At the r2SCAN+rVV10 level, a random mixed crystal of InxGa1−xSe (x = 0.25) (P63/mmc) shows a volume of 25.8 Å³/atom.

According to r2SCAN, the (0001) face of CoNb4S8 (P63/mmc) (terminated by 4 S over 4 Nb) has a work function of 6.17 eV.

At the r2SCAN level, an isolated Al impurity in Hf2Ga3 (Fdd2) (remark: it replaces Ga) shows a heat of solution at saturation of 0.01 eV and a change of volume of 0.4 Å³ per solute atom.

According to DD-RSH-CAM, an O vacancy defect in Lu6Ge4O17 (P2/c) (at (0, 0.53, 0.25) on a 2e lattice site) (remark: further charges may be stable) has a transition level above valence band (+2/0) of 3.59 eV and a transition level below conduction band (+2/0) of 3.57 eV.

According to r2SCAN+U+rVV10, MgTiI4 (P2/m) has an exfoliation energy of 12.1 meV/Å², an exfoliation energy of 61 meV/atom and a layer ionisation energy of 5.37 eV.

According to r2SCAN+rVV10 with HSE06 band edges, a Cd interstitial in CdZnSe2 (R3m) (remark: further charges may be stable) has a transition level above valence band (+2/+1) of 1.66 eV, a transition level below conduction band (+2/+1) of 0.07 eV, a transition level above valence band (+1/0) of 1.70 eV and a transition level below conduction band (+1/0) of 0.03 eV.

According to r2SCAN+rVV10 with HSE06 band edges, Cl on S's site in HfS3 (Cmcm) (site 4c at 0 0.72 0.25) has a transition level above valence band (+1/-1) of 1.31 eV, a transition level below conduction band (+1/-1) of 0.48 eV, a transition level above valence band (-1/-3) of 1.74 eV and a transition level below conduction band (-1/-3) of 0.05 eV.

At the HSE06 level, a P-for-S substitution in RbDyS2 (R-3m) (remark: further charges may be stable; 4f levels left out) shows a transition level above valence band (+3/+1) of 0.63 eV, a transition level below conduction band (+3/+1) of 2.56 eV, a transition level above valence band (+1/0) of 1.05 eV, a transition level below conduction band (+1/0) of 2.14 eV, a transition level above valence band (0/-1) of 1.31 eV and a transition level below conduction band (0/-1) of 1.89 eV.

According to r2SCAN, the (010) face of zinc arsenate (P21/c) (terminated by a half-occupied layer of Zn over O, from the bulk band edges) has an electron affinity of 4.38 eV.

At the r2SCAN+rVV10 level, the (111) face of vacancy-ordered double perovskite potassium hexabromoplatinate(IV) (terminated by KBr3 over Pt, from the bulk band edges) shows an ionization energy of 6.44 eV.

At the HSE06 level, an As-for-Te substitution adjacent to a H interstitial defect in sphalerite-type cadmium telluride (remark: the host may rearrange around As_Te(+1)) shows a binding energy (positive if they attract) (Fermi level at the valence band's top) of 0.76 eV.

According to r2SCAN, the (01-12) face of Chevrel-type CdMo6S8 (terminated by S over S and Mo) has a surface energy of 0.65 J/m2.

At the r2SCAN+rVV10 with HSE06 band edges level, S vacancy in Sb2TeS2 (R3m) (site 3a at 0 0 0.83) (remark: further charges may be stable) shows a transition level above valence band (+2/0) of 0.85 eV and a transition level below conduction band (+2/0) of 0.20 eV.

According to r2SCAN with HSE06 band edges, a C-for-As substitution in MgAs4 (P41212) (8b site (0.07, 0.68, 0.8)) has a unpaired electrons (charge +1) of 0.00, a unpaired electrons (charge 0) of 1 and a unpaired electrons (charge -1) of 0.00.

According to r2SCAN with HSE06 band edges, a F-for-O substitution in calcium pyrotantalate (C2/m) (8j site at (0.23, 0.16, 0.21), most favorable growth conditions for the defect) has a formation energy with Fermi level in mid gap of -0.12 eV.

According to r2SCAN+U, the (12-1) face of Y3VO5(OH)3 (P21/m) (terminated by H (out of O3H2) over OH, O3H (out of O3H2) and VO) has a filled surface states above valence top of 0.13 eV, an empty surface states below conduction bottom of 0.24 eV and a tensile surface stress averaged over directions of 1.9 N/m.

At the r2SCAN level, the (10-10) surface of MgZn4Se5 (P3m1) (ending in Mg2Zn3Se5 over Zn5Se5 and, on the other side, ending in Zn5Se5 over Mg2Zn3Se5) shows a mean surface energy of 0.39 J/m² and a mean tensile surface stress averaged over directions of 0.2 N/m.

According to r2SCAN with HSE06 band edges, an Al-for-Ti substitution in Sr5Ti2N6 (C2/c) has an emission width at 300 K (electron capture at charge 0) of 0.42 eV.

At the r2SCAN+rVV10 with HSE06 band edges level, a N interstitial in hexagonal boron nitride (in the growth limit that most favours this defect) shows a formation energy with Fermi level at valence band top (charge +1) of 5.54 eV, a formation energy with Fermi level at valence band top (charge 0) of 6.12 eV, a formation energy with Fermi level at valence band top (charge -1) of 8.23 eV and a formation energy with Fermi level at valence band top (charge -3) of 15.38 eV.

According to HSE06, a Ge-for-Si substitution adjacent to a Ti-for-Si substitution in β-silicon nitride (P63/m) (remark: Ge_Si–Ti_Si(-3) has rearranged away from the named sites; some electrons of Ge_Si–Ti_Si(-3) may be the host's own) has a binding energy (positive if they attract) (Fermi level at the conduction band's bottom) of -0.97 eV.

According to HSE06, the (100) face of beta-ferric molybdate (terminated by O over O and MoO, from the bulk band edges) has an electron affinity of 5.48 eV.

At the HSE06 level, a N-for-Se substitution in Sc3In3ZrSe8 (R-3m) (18h position, fractional coordinates 0.17, 0.83, 0.57) shows a transition level above valence band (0/-1) of 0.00 eV and a transition level below conduction band (0/-1) of 0.29 eV.

At the HSE06 level, a Cu-for-Si substitution in zinc blende silicon carbide shows a zero phonon line (hole capture at charge -1) of 1.42 eV, a relaxation energy (hole capture at charge -1) of 0.26 eV, a mean phonon energy (hole capture at charge -1) of 76 meV, a lower bound on the Huang Rhys factor (hole capture at charge -1) of 3.4, a classical barrier to nonradiative capture (hole capture at charge -1) of 1.29 eV and an emission peak if radiative (hole capture at charge -1) of 1.16 eV.

According to HSE06, a Te vacancy defect in MoTeO6 (R-3) (remark: further charges may be stable) has a transition level above valence band (+2/0) of 0.40 eV, a transition level below conduction band (+2/0) of 2.47 eV, a transition level above valence band (0/-2) of 1.22 eV, a transition level below conduction band (0/-2) of 1.65 eV, a transition level above valence band (-2/-6) of 1.94 eV and a transition level below conduction band (-2/-6) of 0.94 eV.